DFT results

- monoclinic TaNbO5 (space group No. 6), (001) biaxial strain, ε = -0.8%: GGA-PBEsol computed smallest direct gap 2.757 eV
- alabandite (manganese sulfide), fixed MnSe cell: HSE net magnetic moment 2.5 μB per atom
- antiperovskite Sc3SnC: GGA-PBE formation energy -0.8 eV per atom
- rhombohedral Mn2Te3 (space group No. 167), (0001) biaxial strain, ε = +0.8%: MACE-MPA-0 (machine-learned potential) energy relative to the unstrained cell 0.532 meV/atom, mean in-plane stress, positive in tension 0.415 GPa
- Ga2AlN3 (space group Cm), -4.5% biaxial strain in the (100) plane: GGA-PBE longest distance from N to its first shell of neighbours 1.961 Å, strain normal to the (100) plane 3.409 %
- hexagonal Ge3As4 (space group No. 176): MS2 (remark: doubtful: it includes the strain energy of another functional's geometry) formation energy 0.2 eV per atom
- rhombohedral PbAs2Se2Te2 (space group No. 166), fixed PbAs2S2Te2 cell: rVV10 (remark: without LO-TO splitting) highest zone-center phonon frequency 205 cm⁻¹
- orthorhombic FeCoPtNi (space group No. 25), uniaxial strain ∥ [010]: +0.8%: EAM (force field) volume 12 Å³ per atom